Task: estimate the r²SCAN on r²SCAN+rVV10 geometries result for substitutional Sc on the Al site with a paired N vacancy at the 180° domain boundary on the (101̄0) plane in wurtzite AlN (IDB* zigzag boundary, defect charge q = +1, at (0.333, 0.667, 0) and (-0.333, 0.333, 0) in units of the non-polar parent's lattice vectors, sheet density of one defect per 185 Å², wall translated with a flat profile) (remark: not checked against measurements; the path didn't fully converge; uncorrected for its images' field, which can attract the wall).
Answer: ΔE_barrier for the DW to pass the defect, overall, easier direction 6.350 eV and overall barrier to wall passage through the defect, higher-barrier direction 6.354 eV

Q: What does LDA on r²SCAN+rVV10 geometries give for V_O at the 180° (010) domain wall in orthorhombic Pca2_1 HfO₂ (with the tetragonal pattern kept and the polar layers in register, at -1% biaxial strain across the polar axis, charge +2, defect at (0.25, 0.25, 0.25) of the non-polar parent's cell, 4-fold O site, one defect per 53 Å² of wall, wall moving with oxygen staying in its cation tetrahedron) (remark: not checked against measurements; the wall slides freely from some places; uncorrected for its images' field, which can attract the wall)?
A: The ΔE_barrier for the DW to pass the defect, overall, easier direction is 1.101 eV and the overall barrier to wall passage through the defect, higher-barrier direction is 1.104 eV.

Task: estimate the r²SCAN on r²SCAN+rVV10 geometries result for Y in place of Hf paired with a vacancy of O at the 180° domain wall on (100) in polar orthorhombic (Pca21) Hf0.5Zr0.5O2 (with the tetragonal pattern kept and the polar layers in register, cations ordered in planes that alternate along c, charge +1, defect at (0, 0, 0) and (0.25, -0.25, 0.25) of the non-polar parent's cell, 3-fold O site, one defect per 51 Å² of wall, wall moving with oxygen staying in its cation tetrahedron) (remark: not checked against measurements; the defect changes its form as the wall passes; a layer can be half reversed, so the wall's places are only nominal; the wall slides freely from some places; the fixed cell favours places midway through a step; depends on the cell's width; uncorrected for its images' field, which can attract the wall).
Answer: ΔE_barrier for the DW to pass the defect, overall, easier direction 0.913 eV and overall barrier to wall passage through the defect, higher-barrier direction 1.026 eV

Task: estimate the r²SCAN+rVV10 result for Sr in place of Pb at the head-to-tail 90° domain wall on (101) in tetragonal PbTiO3 (charge 0, defect at (0, 0, 0) of the non-polar parent's cell, one defect per 89 Å² of wall) (remark: not checked against measurements; a lower bound).
Answer: ΔE_barrier for the DW to pass the defect, overall, easier direction 0.087 eV, overall barrier to wall passage through the defect, higher-barrier direction 0.087 eV and clean-wall barrier for an equal wall area 0.043 eV

Task: estimate the r²SCAN+rVV10 result for the (Mg_Al + Hf_Al) pair at the 180° (101̄0) DW in wz-AlN (IDB* zigzag boundary, defect charge q = 0, at (0.333, 0.667, 0) and (-0.333, 0.333, -0.5) in units of the non-polar parent's lattice vectors, sheet density of one defect per 93 Å², wall translated with a flat profile) (remark: not checked against measurements).
Answer: ΔE_barrier for the DW to pass the defect, overall, easier direction 3.156 eV, overall barrier to wall passage through the defect, higher-barrier direction 3.246 eV and clean-wall barrier for an equal wall area 3.109 eV

Task: estimate the HSE06 on r²SCAN+rVV10 geometries result for an Al_Hf–V_O pair at the 180° domain wall lying in the (010) plane of the polar o-phase (Pca2₁) of Hf₀.₅Zr₀.₅O₂ (wall migration path with O inside its original cation tetrahedron, cation layers stacked alternately along c, same tetragonal pattern and aligned polar layers across the wall, defect (q = +1) on nonpolar parent sites (0, 0, 0) and (-0.25, -0.25, 0.25), O site of coordination number 3, one defect for every 53 Å² of wall) (remark: not checked against measurements; the wall slides freely from some places; only estimated from the clean wall's barrier; uncorrected for its images' field, which can attract the wall).
Answer: ΔE_barrier for the DW to pass the defect, overall, easier direction 1.255 eV and overall barrier to wall passage through the defect, higher-barrier direction 1.348 eV

Q: What does r²SCAN on r²SCAN+rVV10 geometries give for the Ce-on-Hf substitutional defect at a head-to-tail 90° domain wall parallel to (011) in polar o-phase (Pca21) HfO₂ (b/c-exchange twin generated by (a,c,b), defect carrying charge 0 at (0, 0, 0) in the high-symmetry nonpolar cell, 1 per 74 Å² of twin wall, each O ion keeps its cation tetrahedron as the wall shifts) (remark: not checked against measurements; the wall slides freely from some places)?
A: The ΔE_barrier for the DW to pass the defect, overall, easier direction is 0.145 eV and the overall barrier to wall passage through the defect, higher-barrier direction is 0.221 eV.

Task: estimate the PBEsol on r²SCAN+rVV10 geometries result for a vacancy of Pb paired with a vacancy of O at the head-to-tail 90° domain wall on (101) in tetragonal PbTiO3 (charge 0, defect at (0, 0, 0) and (-0.5, -0.5, 0) of the non-polar parent's cell, one defect per 89 Å² of wall) (remark: not checked against measurements; a lower bound).
Answer: ΔE_barrier for the DW to pass the defect, overall, easier direction 0.301 eV, overall barrier to wall passage through the defect, higher-barrier direction 0.701 eV and clean-wall barrier for an equal wall area 0.047 eV